Formula, System, Method, Remark, Electrostatic potential step ΔV (upper minus lower vacuum) [V]
heterostructure of monolayer MoS2 on polar monolayer CuBiP2S6, "2×2 on 1×1 cells, the polar layer strained to fit, the polar layer's dipole towards MoS2, which lies on its side with the Cu", HSE06-D3(BJ) on r²SCAN+rVV10 geometries, not checked against measurements, 0.250